Calculated properties

Within rev-vdW-DF2, W<sub>4</sub>Se<sub>5</sub>Te<sub>3</sub> (P3m1, no. 156) (on the lattice of Pt4Se5Te3) is found to have a mean distance to the nearest neighbour of 2.648 Å and a mean distance from the W site to its 6 nearest neighbours of 2.658 Å.